Computed values

At the r2SCAN+rVV10 level, monoclinic K3Ho2TmSe6 in C2/m shows an electron effective mass along [100] of 0.45 mₑ, a conduction-band effective mass along b of 0.45 mₑ and an effective mass of electrons along the ab-plane normal of 0.71 mₑ.
At the r²SCAN level, monoclinic zinc metaphosphate in Cc shows a Zn 3d electron count per atom (filled states) of 9.9, a DOS-weighted average of E − E_VBM over occupied Zn 3d states of -3.20 eV, a P 3p electron count per atom (filled states) of 1.1, a DOS-weighted average of E − E_VBM over occupied P 3p states of -5.65 eV, an O 2p electron count per atom (filled states) of 5.1 and a DOS-weighted average of E − E_VBM over occupied O 2p states of -2.93 eV.
At the r2SCAN+rVV10 level, triclinic C22H26Br2N2O2 in P-1 shows a B/G of 2.02, a compressional wave velocity of 3.60 km/s, a transverse wave speed cT of 1.96 km/s, an average acoustic velocity of 2.19 km/s, a Debye temp. of 310 K and a minimum lattice thermal conductivity κ_min of 0.95 W/mK.
According to r²SCAN, orthorhombic LaZnInS3 in Pnma has a density-of-states mass of conduction electrons of 0.70 mₑ, a Nc at 300 K of 1.5e+19 cm^-3, an energy separation to the next conduction band of 0.14 eV, a hole mass of 0.71 mₑ, a hole density-of-states effective mass of 0.71 mₑ and an effective DOS Nv (T = 300 K) of 1.5e+19 cm^-3.
According to HSE, trigonal Li2HfN2 in P-3m1 has a computed min. direct gap of 3.86 eV, a computed band gap with SOC of 2.89 eV and a computed spin-orbit-corrected direct band-gap energy of 3.77 eV.
According to r²SCAN, Mg6AgGa5 in Cmmm has a L* (CIELAB colour) of 88, a redness (a*) of 0.00, a colour coordinate b* of -3 and a metric chroma C*ab of 3.
At the r²SCAN level, tetragonal SrNi2Sn2 in P4/nmm shows a Ni 3d electron count per atom (filled states) of 9.0, a centroid of the occupied Ni 3d PDOS (EF = 0) of -1.65 eV, a Sn 5s electron count per atom (filled states) of 1.5, a centroid of the occupied Sn 5s PDOS (EF = 0) of -7.58 eV, a Sn 5p electron count per atom (filled states) of 3.2 and a centroid of the occupied Sn 5p PDOS (EF = 0) of -2.78 eV.
According to r²SCAN, rhombohedral GaRhF6 in R-3 has a F 2p electron count per atom (filled states) of 5.5 and a DOS-weighted average of E − E_VBM over occupied F 2p states of -4.28 eV.
At the HSE level, Pm2TbIn3Se6 in C2/m (remark: 4f levels left out) shows a computed energy gap of 1.01 eV.
According to r²SCAN, monoclinic ferric selenide in C2/m has a B/G of 1.84, a compressional wave velocity of 3.85 km/s, a transverse wave speed cT of 2.16 km/s, an average acoustic velocity of 2.40 km/s, a Debye temp. of 265 K and a minimum lattice thermal conductivity κ_min of 0.62 W/mK.
According to HSE, tetragonal SrAu4As2 in P4_2/mnm has a computed band gap with SOC of 0.00 eV.
At the r²SCAN level, orthorhombic KCaP3O9 in Pnma shows a conduction-band effective mass of 0.59 mₑ.
According to r²SCAN, rhombohedral LiSn2SeS3 in R-3m has a g(EF) of 0.35 per eV per atom.
At the r²SCAN level, monoclinic Na3ZnB5O10 in P2_1/c shows a mh* at 6° from [101] of 4.6 mₑ, a mh* at 6° from [10−1] of 10 mₑ and a m*h,b of 27 mₑ.
At the r2SCAN + spin-orbit coupling level, Na2Ca3Ta2O9 in R32 shows a valence-band spin splitting of 0.00 meV and a conduction-band spin splitting of 0.00 meV.
According to r²SCAN, monoclinic AgInGa4 in C2/m has a mean atomic volume of 19.5 Å³ per atom.